Simulation summary

According to r2SCAN+rVV10, W2Se3S (P63/mmc) has a formation enthalpy of -0.69 eV per atom.

At the r2SCAN+rVV10 level, Al2S5SiTe2Tl4 (P-1) shows a formation enthalpy of -0.75 eV per atom.

At the r2SCAN level, AsCa2PtTe (P6_3/mmc) shows a formation enthalpy of -1.41 eV per atom.

At the r2SCAN level, N4TiWZr (P2/m) shows a formation enthalpy of -1.22 eV per atom.

At the r2SCAN+rVV10 level, B6O18PbSr6Zr (R-3) shows a formation enthalpy of -3.02 eV per atom.

At the r2SCAN+U level, LiMgO4V (R-3) shows a formation enthalpy of -2.64 eV per atom.

At the r2SCAN level, AsCu3Se3W (I-43m) (spin polarisation off) shows a formation enthalpy of -0.29 eV per atom.

At the r2SCAN level, YRu2Si2 (I4/mmm) shows a formation enthalpy of -0.97 eV per atom.

According to HSE06+D3, SSn (Pmn2_1) has a formation enthalpy of -0.46 eV per atom. In the lab, SSn (Pnma) shows a formation enthalpy of -100 kJ/mol, or -0.5182 eV/atom (298 K).

At the r2SCAN level, Dy3Ru3Th (R3m) shows a formation enthalpy of -0.46 eV per atom.

According to r2SCAN, O8Rh2SnZn3 (C2/m) has a formation enthalpy of -1.43 eV per atom.

At the r2SCAN level, MgO3Si (P-1) shows a formation enthalpy of -3.03 eV per atom. When MgO3Si (I) is measured, the formation enthalpy is -1548.9 kJ/mol, or -3.2107 eV/atom (298.15 K, HF solution calorimetry).

According to r2SCAN, Cu3PSe4 (Pmn2_1) has a formation enthalpy of -0.21 eV per atom.

According to HSE06, N2SeZr2 (Immm) has a formation enthalpy of -1.75 eV per atom.

At the r2SCAN+U+rVV10 level, O3SrTi (R-3) shows a formation enthalpy of -3.35 eV per atom. When O3SrTi (perovskite, Pm-3m) is measured, the formation enthalpy is -397 kcal/mol (298 K).

According to r2SCAN, Al3F24GdIn11Na (Cmmm) has a formation enthalpy of -2.63 eV per atom.

At the r2SCAN level, O3PbZr (Amm2) shows a formation enthalpy of -2.71 eV per atom.

According to r2SCAN+U, Co8O32OsS7 (Pm) has a formation enthalpy of -1.49 eV per atom.

According to r2SCAN, AlB4TiV2 (P6_3/mmc) has a formation enthalpy of -0.81 eV per atom.

At the HSE06 level, Hf2Lu2O7 (C2/m) shows a formation enthalpy of -3.60 eV per atom.

According to r2SCAN, Ge2Ru (C2/m) has a formation enthalpy of -0.23 eV per atom.

According to HSE06, In2O7Si2 (C2/m) has a formation enthalpy of -2.35 eV per atom.

According to HSE06+D3, Cd4TiO2F8 (P4/nmm) has a formation enthalpy of -2.42 eV per atom.

According to r2SCAN0, F48In7PbSc7Ti (P1) has a formation enthalpy of -3.59 eV per atom.